First-principles data

With r2SCAN meta-GGA, we obtain for orthorhombic TaMo6Cr in Cmmm, #65 a cell volume per atom of 15.4 Å^3/atom.